crystal	symmetry	method	reflectivity (450 nm) [%]	reflectivity (550 nm) [%]	reflectivity (633 nm) [%]	reflectivity (650 nm) [%]
Al2AuBa	Cmcm	r2SCAN	43	45	48	48